Formula & System & Method & Remark & Result \\
\hline
F added to a threefold-coordinated C atom (bonded to three Si) near the 4H-SiC(0001)–Al$_2$O$_3$ interface & 1.1 Å deep in 4H-SiC, interface 2, C-face (000$\bar{1}$) 4H-SiC/Al$_2$O$_3$ & DFT (r2SCAN) & one site in one model; the site was built around H, so may be tight; a lower structure may be missing; the passivant also bonds to other atoms; not checked against measurements & binding energy (positive if bound) relative to interstitial F 4.8 Å into the 4H-SiC (Fermi level at the VBM of 4H-SiC) 3.61 eV \\
gaseous Ru(C6H6)(C4H6)⁻ & doublet, anion of: (benzene)(butadiene)ruthenium & ωB97X-D3(BJ) & the ion is at best metastable & Hirshfeld charge on Ru 0.34 e; Hirshfeld charge on the benzene ligand -0.67 e; Hirshfeld charge on the butadiene ligand -0.67 e; Hirshfeld spin on Ru 0.16; Hirshfeld spin population on the benzene ligand 0.78; Hirshfeld spin population on the butadiene ligand 0.07 \\
C(ads) on Ru(0001) with an existing CO coverage of 3.9 nm⁻² & A = 1.02 nm² & r2SCAN+rVV10//rev-vdW-DF2 & the same calculation in rev-vdW-DF2 missed its lab check on clean surfaces & E$_f$ (vs. CH$_4$(g), H$_2$(g)) 1.29 eV; adsorption energy difference from the bare surface (positive if weaker) 0.16 eV \\
reaction Ir(EtCp)(cod)* → Ir(cyclo[CCH2CH2CHCHCH2CH2CH])(EtCp)* + H* on Ir(111) precovered with 7.4 O per nm² & 1.61 nm² cell, cod: 1,5-cyclooctadiene & r2SCAN+rVV10//rev-vdW-DF2 & the same calculation in rev-vdW-DF2 missed its lab check on clean surfaces' barriers; any barrier to entering the layer is left out & TS energy vs. gas-phase reactant -0.55 eV \\